Calculated properties

TaN(10-11) [P-62m]/monoclinic Pd5B2(100) junction by r²SCAN+rVV10 → work of separation 2.72 J/m², shortest distance across the interface 2.06 Å, ΔΦ (TaN relative to Pd5B2) -0.792 eV
P6/mmm ScB2(11-20) on Pm-3n W(100) by r²SCAN+rVV10 → work of separation 4.80 J/m², shortest distance across the interface 2.09 Å, ΔΦ (ScB2 relative to W) -1.34 eV
cubic SrCl2(111)/hexagonal WSe2(0001) junction by r²SCAN+rVV10 → work of separation 0.200 J/m², shortest distance across the interface 3.43 Å, interface dipole barrier 0.0913 eV
Pm-3m SrTl(110) on P21/c SrNb2O6(010) by r²SCAN+rVV10 (remark: this method failed a lab check: work of separation) → work of separation 1.17 J/m²